Calculated properties

Formula  Symmetry  Case  Method  Remark  Result
tetragonal SrP₂  #139  -  DFT-PBE  without LO-TO splitting  highest phonon wavenumber at q = 0 (without LO–TO splitting) 584 1/cm
rhombohedral Al₂NP  #160  ε_biax = -2.4% in the (0001) plane  DFT-PBEsol  -  lowest Γ-point phonon frequency excluding acoustic modes (imaginary reported as negative) 144.4 1/cm
rhombohedral BiSb₃S₆  #160  -  revPBE+D3  doubtful: the gap is so narrow that the bands may be inverted  hole conductivity effective mass (directional harmonic mean) 0.257 m_e
cubic Pd₆MnO₈  #225  -  DFT-PBE  -  average volume per atom 12.0 A^3/atom
hexagonal Ca₃Ag₃As₂P  #190  -  AM05  doubtful: it includes the strain energy of another functional's geometry  ΔHf -0.82 eV per atom
orthorhombic GeOHCl  #25  -  BLYP  -  average volume per atom 17.1 A^3/atom
GaS  P-6m2  on the lattice of GaSe  PBE+D3(BJ)  -  hole conductivity effective mass (directional harmonic mean) 0.547 m_e
cubic Li₃Ag  #225  -  PBE+SOC  -  density of states within about 0.2 eV of the Fermi energy 0.363 states/eV per atom; average Fermi velocity 7.403 10⁵ m/s